Q: What does binary-encounter-Bethe (BEB) theory on G0W0 levels//ωB97X-D3(BJ) give for gaseous SiHF2 (name: difluorosilyl radical) (remark: not checked against measurements)?
A: The electron-impact ionization rate coefficient (Maxwellian electrons, kT = 2 eV) is 7.9e-17 m³/s, the electron-impact ionization rate coefficient (Maxwellian electrons, kT = 3 eV) is 6.6e-16 m³/s, the electron-impact ionization rate coefficient (Maxwellian electrons, kT = 5 eV) is 4.8e-15 m³/s and the electron-impact ionization rate coefficient (Maxwellian electrons, kT = 10 eV) is 2.9e-14 m³/s.

Task: estimate the binary-encounter-Bethe (BEB) theory on G0W0 levels//ωB97X-D3(BJ) result for gaseous SiH(OEt) (name: ethoxohydridosilicon) (remark: not checked against measurements).
Answer: electron-impact ionization rate coefficient (Maxwellian electrons, kT = 2 eV) 4e-16 m³/s, electron-impact ionization rate coefficient (Maxwellian electrons, kT = 3 eV) 2.9e-15 m³/s, electron-impact ionization rate coefficient (Maxwellian electrons, kT = 5 eV) 1.7e-14 m³/s and electron-impact ionization rate coefficient (Maxwellian electrons, kT = 10 eV) 8.3e-14 m³/s

Q: What does binary-encounter-Bethe (BEB) theory on G0W0 levels//ωB97X-D3(BJ) give for gaseous CdI2 (name: cadmium diiodide) (remark: not checked against measurements)?
A: The electron-impact ionization rate coefficient (Maxwellian electrons, kT = 2 eV) is 8.1e-16 m³/s, the electron-impact ionization rate coefficient (Maxwellian electrons, kT = 3 eV) is 5.8e-15 m³/s, the electron-impact ionization rate coefficient (Maxwellian electrons, kT = 5 eV) is 3.2e-14 m³/s and the electron-impact ionization rate coefficient (Maxwellian electrons, kT = 10 eV) is 1.4e-13 m³/s.

Q: What does binary-encounter-Bethe (BEB) theory on G0W0 levels//ωB97X-D3(BJ) give for gaseous AsFCl2 (name: dichlorofluoroarsine) (remark: not checked against measurements)?
A: The electron-impact ionization rate coefficient (Maxwellian electrons, kT = 2 eV) is 1.6e-16 m³/s, the electron-impact ionization rate coefficient (Maxwellian electrons, kT = 3 eV) is 1.6e-15 m³/s, the electron-impact ionization rate coefficient (Maxwellian electrons, kT = 5 eV) is 1.3e-14 m³/s and the electron-impact ionization rate coefficient (Maxwellian electrons, kT = 10 eV) is 7.1e-14 m³/s.

Q: What does binary-encounter-Bethe (BEB) theory on G0W0 levels//ωB97X-D3(BJ) give for gaseous Fe(CO)3(N2) (name: tricarbonyl(dinitrogen)iron) (remark: not checked against measurements)?
A: The electron-impact ionization rate coefficient (Maxwellian electrons, kT = 2 eV) is 5.9e-16 m³/s, the electron-impact ionization rate coefficient (Maxwellian electrons, kT = 3 eV) is 3.4e-15 m³/s, the electron-impact ionization rate coefficient (Maxwellian electrons, kT = 5 eV) is 1.9e-14 m³/s and the electron-impact ionization rate coefficient (Maxwellian electrons, kT = 10 eV) is 9.6e-14 m³/s.

Task: estimate the binary-encounter-Bethe (BEB) theory on G0W0 levels//ωB97X-D3(BJ) result for gaseous Ta(NH2)3 (name: triamidotantalum) (remark: not checked against measurements).
Answer: electron-impact ionization rate coefficient (Maxwellian electrons, kT = 2 eV) 3.4e-15 m³/s, electron-impact ionization rate coefficient (Maxwellian electrons, kT = 3 eV) 1.3e-14 m³/s, electron-impact ionization rate coefficient (Maxwellian electrons, kT = 5 eV) 4.5e-14 m³/s and electron-impact ionization rate coefficient (Maxwellian electrons, kT = 10 eV) 1.5e-13 m³/s

Task: estimate the binary-encounter-Bethe (BEB) theory on G0W0 levels//ωB97X-D3(BJ) result for gaseous InH2(SiMe3) (name: dihydrido(trimethylsilyl)indium) (remark: not checked against measurements).
Answer: electron-impact ionization rate coefficient (Maxwellian electrons, kT = 2 eV) 6.7e-16 m³/s, electron-impact ionization rate coefficient (Maxwellian electrons, kT = 3 eV) 4.9e-15 m³/s, electron-impact ionization rate coefficient (Maxwellian electrons, kT = 5 eV) 2.9e-14 m³/s and electron-impact ionization rate coefficient (Maxwellian electrons, kT = 10 eV) 1.4e-13 m³/s

Q: What does binary-encounter-Bethe (BEB) theory on G0W0 levels//ωB97X-D3(BJ) give for gaseous AgCl (name: silver monochloride) (remark: not checked against measurements)?
A: The electron-impact ionization rate coefficient (Maxwellian electrons, kT = 2 eV) is 3.6e-16 m³/s, the electron-impact ionization rate coefficient (Maxwellian electrons, kT = 3 eV) is 2.7e-15 m³/s, the electron-impact ionization rate coefficient (Maxwellian electrons, kT = 5 eV) is 1.6e-14 m³/s and the electron-impact ionization rate coefficient (Maxwellian electrons, kT = 10 eV) is 7.5e-14 m³/s.

Q: What does binary-encounter-Bethe (BEB) theory on G0W0 levels//ωB97X-D3(BJ) give for gaseous LuF3 (name: lutetium trifluoride) (remark: not checked against measurements)?
A: The electron-impact ionization rate coefficient (Maxwellian electrons, kT = 2 eV) is 3.3e-17 m³/s, the electron-impact ionization rate coefficient (Maxwellian electrons, kT = 3 eV) is 4.8e-16 m³/s, the electron-impact ionization rate coefficient (Maxwellian electrons, kT = 5 eV) is 4.8e-15 m³/s and the electron-impact ionization rate coefficient (Maxwellian electrons, kT = 10 eV) is 3.4e-14 m³/s.

Task: estimate the binary-encounter-Bethe (BEB) theory on G0W0 levels//ωB97X-D3(BJ) result for gaseous P(NEt2)2(OH) (name: bis(diethylamino)(hydroxy)phosphine) (remark: not checked against measurements).
Answer: electron-impact ionization rate coefficient (Maxwellian electrons, kT = 2 eV) 1.1e-15 m³/s, electron-impact ionization rate coefficient (Maxwellian electrons, kT = 3 eV) 7.8e-15 m³/s, electron-impact ionization rate coefficient (Maxwellian electrons, kT = 5 eV) 4.7e-14 m³/s and electron-impact ionization rate coefficient (Maxwellian electrons, kT = 10 eV) 2.4e-13 m³/s

Q: What does binary-encounter-Bethe (BEB) theory on Hartree-Fock orbitals with an ωB97M-V threshold give for gaseous Ir(NO) (name: nitrosyliridium) (remark: not checked against measurements; its ionization threshold is unsure)?
A: The electron-impact ionization rate coefficient (Maxwellian electrons, kT = 2 eV) is 9.2e-16 m³/s, the electron-impact ionization rate coefficient (Maxwellian electrons, kT = 3 eV) is 5.1e-15 m³/s, the electron-impact ionization rate coefficient (Maxwellian electrons, kT = 5 eV) is 2.4e-14 m³/s and the electron-impact ionization rate coefficient (Maxwellian electrons, kT = 10 eV) is 9.3e-14 m³/s.

Q: What does binary-encounter-Bethe (BEB) theory on G0W0 levels//ωB97X-D3(BJ) give for gaseous TiCl2(NMe2) (name: dichloro(dimethylamido)titanium) (remark: not checked against measurements)?
A: The electron-impact ionization rate coefficient (Maxwellian electrons, kT = 2 eV) is 4.8e-16 m³/s, the electron-impact ionization rate coefficient (Maxwellian electrons, kT = 3 eV) is 3.9e-15 m³/s, the electron-impact ionization rate coefficient (Maxwellian electrons, kT = 5 eV) is 2.6e-14 m³/s and the electron-impact ionization rate coefficient (Maxwellian electrons, kT = 10 eV) is 1.3e-13 m³/s.

Task: estimate the binary-encounter-Bethe (BEB) theory on G0W0 levels//ωB97X-D3(BJ) result for gaseous ScCl2(NEt2) (name: dichloro(diethylamido)scandium) (remark: not checked against measurements).
Answer: electron-impact ionization rate coefficient (Maxwellian electrons, kT = 2 eV) 6.4e-16 m³/s, electron-impact ionization rate coefficient (Maxwellian electrons, kT = 3 eV) 5.2e-15 m³/s, electron-impact ionization rate coefficient (Maxwellian electrons, kT = 5 eV) 3.4e-14 m³/s and electron-impact ionization rate coefficient (Maxwellian electrons, kT = 10 eV) 1.7e-13 m³/s

Task: estimate the binary-encounter-Bethe (BEB) theory on G0W0 levels//ωB97X-D3(BJ) result for gaseous AlEt (name: ethylaluminium) (remark: not checked against measurements).
Answer: electron-impact ionization rate coefficient (Maxwellian electrons, kT = 2 eV) 8.7e-16 m³/s, electron-impact ionization rate coefficient (Maxwellian electrons, kT = 3 eV) 4.7e-15 m³/s, electron-impact ionization rate coefficient (Maxwellian electrons, kT = 5 eV) 2.2e-14 m³/s and electron-impact ionization rate coefficient (Maxwellian electrons, kT = 10 eV) 9.1e-14 m³/s

Task: estimate the binary-encounter-Bethe (BEB) theory on G0W0 levels//ωB97X-D3(BJ) result for gaseous EtSH (name: ethanethiol) (remark: not checked against measurements).
Answer: electron-impact ionization rate coefficient (Maxwellian electrons, kT = 2 eV) 3.1e-16 m³/s, electron-impact ionization rate coefficient (Maxwellian electrons, kT = 3 eV) 2.4e-15 m³/s, electron-impact ionization rate coefficient (Maxwellian electrons, kT = 5 eV) 1.5e-14 m³/s and electron-impact ionization rate coefficient (Maxwellian electrons, kT = 10 eV) 7.5e-14 m³/s

Q: What does binary-encounter-Bethe (BEB) theory on G0W0 levels//ωB97X-D3(BJ) give for gaseous Fe(CO)4(NCMe) (name: (acetonitrile)tetracarbonyliron) (remark: not checked against measurements)?
A: The electron-impact ionization rate coefficient (Maxwellian electrons, kT = 2 eV) is 8.8e-16 m³/s, the electron-impact ionization rate coefficient (Maxwellian electrons, kT = 3 eV) is 4.9e-15 m³/s, the electron-impact ionization rate coefficient (Maxwellian electrons, kT = 5 eV) is 2.7e-14 m³/s and the electron-impact ionization rate coefficient (Maxwellian electrons, kT = 10 eV) is 1.4e-13 m³/s.

Q: What does binary-encounter-Bethe (BEB) theory on G0W0 levels//ωB97X-D3(BJ) give for gaseous CHCl=CHCl (name: (Z)-1,2-dichloroethylene) (remark: not checked against measurements)?
A: The electron-impact ionization rate coefficient (Maxwellian electrons, kT = 2 eV) is 2.5e-16 m³/s, the electron-impact ionization rate coefficient (Maxwellian electrons, kT = 3 eV) is 2.2e-15 m³/s, the electron-impact ionization rate coefficient (Maxwellian electrons, kT = 5 eV) is 1.5e-14 m³/s and the electron-impact ionization rate coefficient (Maxwellian electrons, kT = 10 eV) is 7.9e-14 m³/s.

Q: What does binary-encounter-Bethe (BEB) theory on G0W0 levels//ωB97X-D3(BJ) give for gaseous GeMe3(CH2Ph) (name: (benzyl)trimethylgermane) (remark: not checked against measurements)?
A: The electron-impact ionization rate coefficient (Maxwellian electrons, kT = 2 eV) is 1e-15 m³/s, the electron-impact ionization rate coefficient (Maxwellian electrons, kT = 3 eV) is 7.4e-15 m³/s, the electron-impact ionization rate coefficient (Maxwellian electrons, kT = 5 eV) is 4.5e-14 m³/s and the electron-impact ionization rate coefficient (Maxwellian electrons, kT = 10 eV) is 2.2e-13 m³/s.

Task: estimate the binary-encounter-Bethe (BEB) theory on G0W0 levels//ωB97X-D3(BJ) result for gaseous Mg(OH) (name: hydroxomagnesium) (remark: not checked against measurements).
Answer: electron-impact ionization rate coefficient (Maxwellian electrons, kT = 2 eV) 7e-16 m³/s, electron-impact ionization rate coefficient (Maxwellian electrons, kT = 3 eV) 3.6e-15 m³/s, electron-impact ionization rate coefficient (Maxwellian electrons, kT = 5 eV) 1.5e-14 m³/s and electron-impact ionization rate coefficient (Maxwellian electrons, kT = 10 eV) 5.5e-14 m³/s

Q: What does binary-encounter-Bethe (BEB) theory on Hartree-Fock orbitals with an ωB97M-V threshold give for gaseous NHMe (name: methylaminyl radical) (remark: not checked against measurements; its ionization threshold is unsure)?
A: The electron-impact ionization rate coefficient (Maxwellian electrons, kT = 2 eV) is 7.4e-17 m³/s.

Task: estimate the binary-encounter-Bethe (BEB) theory on G0W0 levels//ωB97X-D3(BJ) result for gaseous MoH2 (name: molybdenum dihydride) (remark: not checked against measurements).
Answer: electron-impact ionization rate coefficient (Maxwellian electrons, kT = 2 eV) 6.1e-16 m³/s, electron-impact ionization rate coefficient (Maxwellian electrons, kT = 3 eV) 3.8e-15 m³/s, electron-impact ionization rate coefficient (Maxwellian electrons, kT = 5 eV) 1.9e-14 m³/s and electron-impact ionization rate coefficient (Maxwellian electrons, kT = 10 eV) 7.4e-14 m³/s

Task: estimate the binary-encounter-Bethe (BEB) theory on G0W0 levels//ωB97X-D3(BJ) result for gaseous GaI2 (name: gallium diiodide) (remark: not checked against measurements).
Answer: electron-impact ionization rate coefficient (Maxwellian electrons, kT = 2 eV) 9.1e-16 m³/s, electron-impact ionization rate coefficient (Maxwellian electrons, kT = 3 eV) 6.2e-15 m³/s, electron-impact ionization rate coefficient (Maxwellian electrons, kT = 5 eV) 3.3e-14 m³/s and electron-impact ionization rate coefficient (Maxwellian electrons, kT = 10 eV) 1.4e-13 m³/s

Q: What does binary-encounter-Bethe (BEB) theory on G0W0 levels//ωB97X-D3(BJ) give for gaseous InCl(NMe3) (name: chloro(trimethylamine)indium) (remark: not checked against measurements)?
A: The electron-impact ionization rate coefficient (Maxwellian electrons, kT = 2 eV) is 8.5e-16 m³/s, the electron-impact ionization rate coefficient (Maxwellian electrons, kT = 3 eV) is 5.7e-15 m³/s, the electron-impact ionization rate coefficient (Maxwellian electrons, kT = 5 eV) is 3.2e-14 m³/s and the electron-impact ionization rate coefficient (Maxwellian electrons, kT = 10 eV) is 1.5e-13 m³/s.

Q: What does binary-encounter-Bethe (BEB) theory on G0W0 levels//ωB97X-D3(BJ) give for gaseous IrF (name: iridium monofluoride) (remark: not checked against measurements)?
A: The electron-impact ionization rate coefficient (Maxwellian electrons, kT = 2 eV) is 3.9e-16 m³/s, the electron-impact ionization rate coefficient (Maxwellian electrons, kT = 3 eV) is 2.7e-15 m³/s, the electron-impact ionization rate coefficient (Maxwellian electrons, kT = 5 eV) is 1.5e-14 m³/s and the electron-impact ionization rate coefficient (Maxwellian electrons, kT = 10 eV) is 6.5e-14 m³/s.